Computed values

According to r2SCAN, diffusion of the pair of substitutional Cl and a vacancy on Ni sites along the Σ3 (111)[1-10] symmetric tilt grain boundary in CsCl-type NiAl (remark: not checked against measurements) has a defect formation energy at the boundary minus that of the same defect in bulk NiAl of -2.40 eV.